Calculated properties

## amorphous HfO₂ surface at a coverage of 6.7 OH per nm², surface Hf atom (bonded to 6 O, and to O of the adsorbate; 3.2 Å below the adsorbate-free surface's top heavy atom; one of 3 alike) beside intact adsorbed Hf(OMe)4, adsorbed at an areal density of 0.84/nm²
HSE06 ΔSCF on r2SCAN+rVV10 geometries results
remark: its lab check passed, but had no case like this; one small patch, and a learned potential made the glass; less sure for a transition metal in a compound
XPS chemical shift of Hf 4f7/2 from the substrate component: 0.25 eV